- 4H-SiC (P63mc), vacancy of C next to a vacancy of C, 4H polytype, charge +1, spin 1/2, on the hexagonal site of C and the quasi-cubic site of C, about Cs symmetry, nucleus: Si with 4 C at 1.88 to 1.92 Å, 3.09 Å from the atom with the most spin, mean of 2 alike: PBEsol on HSE06 geometries spin density integrated over the atom's Voronoi cell 0.006 electrons
- c-Si, vacancy–oxygen complex (V_Si–O_i), charge +1, spin 1/2, about C2v symmetry, nucleus: Si with 4 Si at 2.36 Å, 5.74 Å from the atom with the most spin, mean of 4 alike: r²SCAN on HSE06 geometries spin density integrated over the atom's Voronoi cell 0.013 electrons
- alpha-quartz SiO2 (P3221, No. 154), carbon–copper complex (C_Si–Cu_i), charge +2, spin 1/2, about C1 symmetry, nucleus: C with 3 O at 1.27 to 1.30 Å, part of the defect, 3.39 Å from the atom with the most spin: r²SCAN on HSE06 geometries spin density integrated over the atom's Voronoi cell 0.000 electrons
- m-HfO2, vacancy on the hafnium sublattice (V_Hf), charge +1, spin 1/2, about C1 symmetry, nucleus: Hf with 7 O at 2.03 to 2.19 Å, 2.18 Å from the atom with the most spin: r²SCAN on HSE06 geometries (remark: a lower, rearranged state exists; the state is in doubt) spin density integrated over the atom's Voronoi cell -0.013 electrons
- β-Si3N4 (P63/m, No. 176), interstitial nitrogen (N_i), charge +2, spin 1/2, about Cs symmetry, nucleus: Si with 4 N at 1.68 to 1.94 Å, 2.48 Å from the atom with the most spin: r²SCAN on HSE06 geometries spin density integrated over the atom's Voronoi cell 0.032 electrons